Relaxed structures from a DFT study of these cases:
- the reaction Mg* + F* + CF3COOH(g) → Mg(CF3COO)* + HF(g) at a top Mg atom (originally bonded to 5 F) on MgF2(110)
- the reaction Mg(CF3COO)* + F* → Mg vacancy + MgF(CF3COO)(g) at a top Mg atom (originally bonded to 5 F) on MgF2(110)
- the reaction Mg* + 2 F* → Mg vacancy + MgF2(g) at a top Mg atom (originally bonded to 5 F) on MgF2(110)
- the reaction Mg* + 2 F* + CF3COOH(g) → Mg vacancy + MgF(CF3COO)(g) + HF(g) at a top Mg atom (originally bonded to 5 F) on MgF2(110)
- the vacancy left by removing a top Mg atom (originally bonded to 5 F) and 2 F on MgF2(110)
- the etch reaction MgF2(s) + CF3COOH(g) → MgF(CF3COO)(g) + HF(g) of bulk MgF2 (P42/mnm)
- a top Mg atom (originally bonded to 5 F) carrying 1 CF3COO (the surface has 1 F fewer) on MgF2(110)

They can include metastable forms and reference structures, such as a clean host or a free molecule. Learned potentials proposed many of the starting structures, and made any amorphous part.

A slab (2 C, 98 F, 48 Mg and 2 O atoms), relaxed in r2SCAN+rVV10 with the first 40 atoms held:
150
Lattice="13.0206 0 0 6.5103 12.1487 0 0 0 30" pbc="T T F"
F 0.002 -0.001 6
F 6.512 -0.001 6
F 6.512 3.036 6
F 13.023 3.036 6
F 6.512 6.074 6
F 13.022 6.073 6
F 6.512 9.111 6
F 13.022 9.111 6
Mg 6.51 1.518 7.135
Mg 13.02 1.518 7.135
Mg 6.51 4.555 7.135
Mg 13.02 4.555 7.135
Mg 6.51 7.592 7.135
Mg 13.02 7.592 7.135
Mg 6.51 10.629 7.135
Mg 13.02 10.629 7.135
F 2.028 1.517 7.167
F 4.482 1.518 7.162
F 8.538 1.517 7.167
F 10.992 1.518 7.162
F 4.481 4.555 7.162
F 8.538 4.554 7.167
F 10.992 4.554 7.162
F 15.048 4.555 7.167
F 4.481 7.592 7.163
F 8.538 7.591 7.167
F 10.992 7.591 7.162
F 15.048 7.592 7.167
F 8.538 10.629 7.167
F 10.992 10.629 7.162
F 15.048 10.629 7.167
F 17.503 10.629 7.162
Mg 3.255 -0.001 7.346
Mg 9.765 -0.001 7.346
Mg 3.255 3.036 7.346
Mg 9.765 3.036 7.346
Mg 3.255 6.074 7.346
Mg 9.765 6.073 7.346
Mg 9.765 9.11 7.346
Mg 16.275 9.111 7.346
F 6.504 0.004 8.544
F 6.503 3.037 8.549
F 6.504 6.068 8.542
F 13.012 6.073 8.55
F 6.497 9.109 8.548
F 13.007 9.113 8.549
F 19.523 12.147 8.55
F 13.011 3.036 8.552
F 3.279 0.013 9.26
F 9.779 0.001 9.26
F 3.287 3.037 9.275
F 9.777 3.037 9.26
F 3.28 6.058 9.26
F 9.778 6.071 9.26
F 9.787 9.106 9.255
F 16.296 9.117 9.255
Mg 0.015 0.001 10.535
F 1.305 1.519 10.516
F 7.818 1.519 10.513
Mg 9.777 1.518 10.532
Mg 6.524 3.035 10.518
Mg 13.035 3.036 10.539
F 7.818 4.554 10.515
Mg 9.777 4.555 10.533
F 14.326 4.552 10.517
Mg 6.525 6.085 10.507
Mg 13.036 6.071 10.535
F 5.218 7.593 10.543
F 7.819 7.602 10.493
Mg 9.772 7.59 10.534
F 14.321 7.599 10.501
Mg 16.277 7.595 10.516
Mg 6.514 9.114 10.533
Mg 13.025 9.108 10.533
F 7.811 10.622 10.502
Mg 9.767 10.626 10.517
F 11.728 10.629 10.546
F 14.328 10.621 10.497
Mg 16.282 10.632 10.535
Mg 13.034 12.138 10.513
Mg 3.263 1.528 10.575
F 5.231 1.518 10.581
F 11.729 1.517 10.552
Mg 3.264 4.543 10.578
F 5.233 4.555 10.583
F 11.729 4.556 10.553
F 11.727 7.586 10.554
F 18.237 10.635 10.555
F 9.741 0.005 11.815
F 9.755 3.036 11.81
F 9.743 6.069 11.814
F 16.231 6.106 11.789
F 9.753 9.107 11.805
F 16.265 9.114 11.804
F 9.721 12.115 11.789
F 3.229 3.034 11.862
F 6.634 3.033 12.531
F 13.051 3.036 12.523
F 6.624 6.124 12.482
F 13.069 6.074 12.519
F 6.548 9.11 12.52
F 13.058 9.111 12.519
F 6.557 12.147 12.519
F 13.127 12.108 12.49
F 4.554 1.434 13.649
F 4.563 4.633 13.627
Mg 9.775 0.003 13.729
Mg 9.823 3.036 13.72
Mg 3.264 6.079 13.697
Mg 9.785 6.071 13.728
Mg 9.781 9.107 13.718
Mg 16.291 9.113 13.717
Mg 9.767 12.138 13.696
Mg 6.524 1.473 13.815
Mg 6.54 4.607 13.783
F 11.012 1.504 13.875
Mg 13.066 1.518 13.942
Mg 3.344 3.033 13.862
F 11.016 4.566 13.876
Mg 13.07 4.553 13.942
F 4.505 7.596 13.868
Mg 6.526 7.601 13.942
F 11.011 7.591 13.869
Mg 13.04 7.59 13.934
F 15.066 7.603 13.927
Mg 6.525 10.631 13.935
F 8.552 10.614 13.928
F 11.012 10.625 13.871
Mg 13.034 10.621 13.939
F 15.065 10.635 13.95
F 17.517 10.632 13.872
F 2.071 1.506 13.955
F 8.543 1.553 13.963
F 8.549 4.527 13.951
F 15.097 4.565 13.954
F 8.557 7.583 13.957
F 6.492 0.033 15.043
F 6.478 6.028 15.035
F 12.987 3.035 15.069
F 13.011 6.077 15.069
F 6.498 9.111 15.076
F 13.01 9.11 15.074
F 19.52 12.145 15.07
O 6.256 3.051 15.166
O 4.096 3.086 15.781
C 5.307 3.165 16.008
C 5.71 3.454 17.476
F 7.027 3.608 17.61
F 5.107 4.569 17.897
F 5.321 2.439 18.257

A molecule (2 C, 4 F, 1 Mg and 2 O atoms), relaxed in r2SCAN+rVV10:
9
pbc="F F F"
Mg 0.858 1.997 0.73
F 1.541 3.5 1.289
O 0.006 0.243 1.233
C -0.034 0.019 -0.007
C -0.581 -1.338 -0.492
F 0.413 -2.239 -0.441
F -1.574 -1.761 0.289
F -1.022 -1.266 -1.744
O 0.392 0.846 -0.857
